compound, symmetry, method, variation of the optical absorption onset with polarisation [eV], electronic contribution to the relative permittivity at the independent-particle level, maximum theoretical power conversion efficiency (PCE) of a solar absorber layer 500 nm thick [%], α(589 nm) [per μm]
Cd1 Hg2 Te3, Imm2, r2SCAN with independent particles and HSE06's gap, 0.01, 10.41, 17.2, 11.89